Within DFT-PBEsol, LiBO2 (space group P21/c) (-2.25% uniaxial strain along [001], other dimensions held) is found to have a min. optical phonon freq. at Γ (imag. as negative) of 89.71 cm-1, an average high-frequency dielectric constant of 2.685 and a n_∞ (orientational average) of 1.639.